{"compound": "orthorhombic AgCNS", "space_group": "Pnnm", "method": "LAK", "onset of strong absorption (10 per μm) [eV]": 3.973, "reflectance at 589 nm [%]": 12.82, "refractive index at 589 nm": 2.116, "extinction coefficient at 589 nm": 0.000, "refractive index at 193 nm": 1.691, "extinction coefficient at 193 nm": 0.944}
{"compound": "Cs₃KAg₂P₂", "space_group": "Pm, monoclinic", "method": "DFT-PBEsol", "transverse speed of sound in a polycrystal [km/s]": 1.317, "elastic Debye temperature [K]": 138.5}